Simulation summary

## pristine NiSi(010) in the Pnma setting with b as the smallest lattice parameter, surface Ni atom (bonded to 4 Si, and to N of the adsorbate; 0.4 Å above the adsorbate-free surface's top heavy atom) beside intact adsorbed Ta(NMe2)5, θ = 0.44 nm⁻²
r2SCAN ΔSCF on r2SCAN+rVV10 geometries results
remark: its lab check passed, but had no case like this; the thin slab distorts; the surface is metastable, as it has a lower form; its calibration, in a metal, may not carry over; at best metastable, as a reacted form is lower
Ni 2p3/2 core-level binding energy relative to E_F (calibrated against one experimental peak): 852.94 eV

## pristine NiAl(110), surface Ni atom (bonded to 6 Al and 4 Ni, and to Nb of the adsorbate; 0.2 Å below the adsorbate-free surface's top heavy atom) beside intact adsorbed NbCl5, θ = 1.08 nm⁻²
PBEsol ΔSCF on r2SCAN+rVV10 geometries results
remark: its lab check passed, but had no case like this
Ni 2p3/2 core-level binding energy relative to E_F (calibrated against one experimental peak): 853.18 eV
XPS chemical shift of Ni 2p3/2 from the substrate component: 0.31 eV

## (101) face of alpha-cristobalite SiO2 carrying 4.9 hydroxyls per square nanometre as single silanols, Ni atom (in C3NiO3; bonded to 3 C, and to O of the surface) of the adsorbed product of the step Ni(CO)4 → Ni(CO)3* + CO, θ = 0.61 nm⁻²
r2SCAN ΔSCF on r2SCAN+rVV10 geometries results
remark: its lab check passed, but had no case like this; its calibration, in a metal, may not carry over; the product may have lower forms; less sure for a transition metal in a compound
binding energy E_b of the nickel 2p3/2 level with respect to the vacuum level of the surface without adsorbates (calibrated to one measured line): 860.19 eV